First-principles data

PET-OMat-S (machine-learned potential) predicts that a Si substitutional on Al (Si(Al)) (12-fold site) in TiPtAl5 (P4/mmm, tetragonal) (substitution level 1/20) has an energy of substitution of 0.60 eV.

HLE17 predicts that Zr2Ti2CrN5 (I4/mmm, tetragonal) has a N(E) within ~0.4 eV of EF of 0.401 states/eV per atom, a near-EF spin polarization of 13.21 % and a largest on-site spin moment of 3.487 μB.

hybrid DFT (HSE06) gives Fr2HgF2Cl2 (I4/mmm) a ΔHf of -1.88 eV per atom.

r²SCAN+D3(BJ) gives a (0 0 1)-oriented Rh2Cu5 surface (C2/c, monoclinic) (10.0 Å thin film) a surface formation energy of 2.71 J/m^2.

MACE-MPA-0 (machine-learned potential) gives a Li substitutional on Fe (Li(Fe)) (next to 8 Fe) in D03-ordered triiron aluminide (substitution level 1/24) an energy of substitution of 1.08 eV.

DFT (LDA) gives ordered SnS0.75Se0.75Te0.5 (Pm, monoclinic) a N(E) within ~0.4 eV of EF of 0.242 states/eV per atom.

DFT (PBEsol) predicts that a (1 0 0)-oriented Pd3Ag4 surface (Immm, orthorhombic) (4.2 Å thin film) has a surface formation energy of 1.54 J/m^2.

CHGNet 0.3.0 (machine-learned potential) predicts that a (0 0 1)-oriented HgCd2 surface (I4/mmm, tetragonal) (17.3 Å thin film) has a surface formation energy of 0.16 J/m^2.

DFT (PBEsol) predicts that a neutral Ga monovacancy (V(Ga)) (site 1 of 2) in ordered Ga0.4Al0.6N (R3m, rhombohedral) (40-atom cell, μi = μi(pure element)) has a formation energy of 7.51 eV.

hybrid DFT (HSE06) predicts that the (100) surface of BaMgAg (I4/mmm) (11.8 Å film) has a calculated band-gap energy of 0.00 eV.

hybrid DFT (HSE06) predicts that the (110) surface of Hf3RuZn2 (P4/mmm) (6.9 Å film) has a N(E) within ~0.2 eV of EF of 0.832 states/eV per atom.

DFT (r2SCAN) predicts that TbGa2 (P6/mmm, hexagonal) has a N(E) within ~0.2 eV of EF of 0.894 states/eV per atom, an average vF of 2.858 10⁵ m/s, a near-EF spin polarization of -61.38 % and a largest on-site spin moment of 6.022 μB.